Simulation summary

At the GGA-PBEsol level, Al2Ni7Si2 (P-6m2, no. 187) shows a DOS within ~0.4 eV of E_F of 0.527 states/eV per atom.

According to r²SCAN+D3(BJ), PtSeTe (P3m1) (P3m1 order with 100% unlike pairs) has a DOS within ~0.4 eV of E_F of 0.272 states/eV per atom and a configurational energy relative to the ordered P-3m1 structure containing 50% unlike pairs of -15.40 meV atom⁻¹.

According to GGA-PBEsol, Ni3Pt2CoSi6 (P4mm, no. 99) has a DOS within ~0.4 eV of E_F of 0.297 states/eV per atom.

According to SCAN, Sn2WHfO8 (Pmmm, no. 47) has a DOS within ~0.4 eV of E_F of 0.273 states/eV per atom.

At the GGA-PBE level, Co3Ni2Si10 (R-3m) shows a DOS within ~0.4 eV of E_F of 0.247 states/eV per atom.

At the GGA-PBE level, rubidium-intercalated graphite (RbC8) (at 8 GPa) (remark: doubtful) shows a DOS within ~0.4 eV of E_F of 0.174 states/eV per atom.

According to RPBE, NbFePb2O6 (Fm-3m, no. 225) (without spin polarization) (remark: doubtful) has a DOS within ~0.4 eV of E_F of 0.422 states/eV per atom.

According to GGA-PBEsol, MoV3Ti2N6 (P3m1, no. 156) has a DOS within ~0.4 eV of E_F of 0.689 states/eV per atom.